{"compound": "PtS", "space_group": "P42/mmc", "method": "RPA@r2SCAN", "formation energy from the elements [eV atom⁻¹]": -0.50, "experimental value": "formation enthalpy -81.6 kJ/mol (cooperite)"}
{"compound": "NaCaP", "space_group": "F-43m", "method": "DFT-HSE06", "remark": "doubtful: it includes the strain energy of another functional's geometry", "formation energy from the elements [eV atom⁻¹]": -0.89}
{"compound": "Ga3AlNAs3", "space_group": "Amm2", "method": "DFT-r2SCAN", "formation energy from the elements [eV atom⁻¹]": -0.29}
{"compound": "TaRhRu2", "space_group": "I-4m2", "method": "DFT-HSE06", "remark": "doubtful: it includes the strain energy of another functional's geometry", "formation energy from the elements [eV atom⁻¹]": -0.37}
{"compound": "CsKMg2SbAs", "space_group": "Imm2", "method": "DFT (LDA)", "formation energy from the elements [eV atom⁻¹]": -0.67}
{"compound": "SrCa2Au3", "space_group": "P4/mmm", "method": "WC", "formation energy from the elements [eV atom⁻¹]": -0.76}
{"compound": "GaAlB2N4", "space_group": "Cm", "method": "RPA@r2SCAN", "formation energy from the elements [eV atom⁻¹]": -0.93}
{"compound": "ScZr2Ge6", "space_group": "P6/mmm", "method": "PET-OMat-S (machine-learned potential)", "formation energy from the elements [eV atom⁻¹]": -0.16}
{"compound": "Na2MgSnTe4", "space_group": "P2/m", "method": "DFT-PBEsol", "formation energy from the elements [eV atom⁻¹]": -0.60}
{"compound": "Pb3Zr2HfO9", "space_group": "P3m1", "method": "DFT-PBEsol", "formation energy from the elements [eV atom⁻¹]": -2.54}
{"compound": "Cu2Al2TeSeS2", "space_group": "P1", "method": "PET-MAD-S 1.6 (machine-learned potential)", "formation energy from the elements [eV atom⁻¹]": -0.76}
{"compound": "PtPdAgMg", "space_group": "Pmmm", "method": "PET-OMAD-S (machine-learned potential)", "formation energy from the elements [eV atom⁻¹]": -0.43}